[HISS] Y5CS5(0 1 0) slab [C2/m, #12], 8.1 Å thick film (remark: doubtful: it includes the strain energy of another functional's geometry): surface energy σ = 0.66 J/m²
[HSE06] Zn3Ni4Ge(1 0 0) slab [I4/mmm, #139], 3.8 Å thick film (remark: doubtful: it includes the strain energy of another functional's geometry): surface energy σ = 1.43 J/m²